Computed values

## H interstitial adjacent to the In-terminated InAs(001)/Al2O3 interface, 2.0 Å into the InAs from interface 2, the lower cation-terminated (001) face of InAs against Al2O3, bonded to 1 As at charge +1, bonded to 1 In at charge -1
TASK results
remark: one site in one model; one charge is only metastable; includes a wider rearrangement of the stack; not converged with the cell's size; the same calculation in HSE06 missed its lab check
(+1/0) charge transition level above the VBM of InAs: 1.53 eV
(+1/-1) charge transition level above the VBM of InAs: 0.94 eV

## In_As near the HfO2/InAs(001) interface with In termination of the InAs, 1.1 Å into the InAs from interface 2, the lower cation-terminated (001) face of InAs against HfO2, at a site bonded to 4 In
hybrid DFT (HSE06) results
remark: one site in one model; one charge is only metastable; this method missed its lab check
(0/-1) charge transition level above the VBM of InAs: 0.65 eV
E_C − E_t (0/-1, InAs): -0.41 eV
E_t − E_v (0/-1), a-HfO2: 2.80 eV
(0/-1) charge transition level below the CBM of amorphous HfO2: 2.75 eV
(-1/-2) charge transition level above the VBM of InAs: 0.75 eV
E_C − E_t (-1/-2, InAs): -0.50 eV